Simulation summary

According to transition-state theory on r²SCAN+rVV10, a single Ni adatom on Au(111) under 1.5% of biaxial tension (remark: not checked against measurements; the prefactor is assumed, and may be tenfold off) has an adatom-surface atom exchange rate per path at 25 °C of 1000 s⁻¹, an adatom-surface atom exchange rate per path at 100 °C of 87000 s⁻¹, an adatom-surface atom exchange rate per path at 250 °C of 1.3e+07 s⁻¹ and an adatom-surface atom exchange rate per path at 400 °C of 2.2e+08 s⁻¹. At the r²SCAN with HSE06 band edges level, Pt on the Mg site (PtMg) in MgZn7Se8 in F-43m (an ordered alloy, in the growth that favours it most, with chemical potentials relative to the elements of -0.21 eV for Pt and -2.36 eV for Mg) (remark: not checked against measurements) shows a defect formation energy at the valence band maximum (q = +2) of 1.03 eV, a defect formation energy at the valence band maximum (q = +1) of 1.11 eV, a defect formation energy at the valence band maximum (q = 0) of 1.95 eV, a defect formation energy at the valence band maximum (q = -1) of 3.75 eV, a defect formation energy at the valence band maximum (q = -2) of 6.06 eV and an energy of defect formation with the Fermi level at the gap centre of 1.95 eV. At the rev-vdW-DF2 level, the elementary step AlH(CH3)2* → AlH(CH3)* + CH3* on the Al/Rh termination of RhAl(110) in the presence of 15.8 preadsorbed Rh atoms/nm² (1.01 nm² cell) (remark: this method puts whole depositions too far uphill; a bond is so stretched that an adsorbate may be little more than its pieces; a pose with a barely broken bond is lower; an adsorbed state may be short-lived; it may split as it lands) shows a reaction energy with each species adsorbed separately of -0.45 eV. At the r²SCAN+rVV10 level, wurtzite AlN with Fe on 25% of the cation sites (stress-free, one quasi-random Al36Fe12N48 cell) (remark: the gap is narrow, which makes responses unsure; an electronic state is unsure) shows a longitudinal acoustic velocity along c (open circuit) of 9.81 km s⁻¹.